Co1 Ni1 Pt2 [No. 47], superlattice with 4/4 periodicity by GGA-PBEsol => average distance between Co and its 12 nearest neighbours 2.631 angstrom
Co3 Mo4 Nb2 Ru3 [No. 25], superlattice with 1/1 periodicity by GGA-PBEsol => average distance between Co and its 12 nearest neighbours 2.694 angstrom
Co1 Cu1 Ni1 Sn1 [No. 38], superlattice with 1/1 periodicity by GGA-PBEsol => average distance between Co and its 12 nearest neighbours 2.613 angstrom
Co1 Ni1 Pt2 Ru2 V2 [No. 47], superlattice with 2/2 periodicity by r²SCAN => average distance between Co and its 12 nearest neighbours 2.630 angstrom
Co2 Fe1 Mn2 Ni2 Pt1 [No. 38], superlattice with 1/1 periodicity by GGA-PBEsol => average distance between Co and its 12 nearest neighbours 2.525 angstrom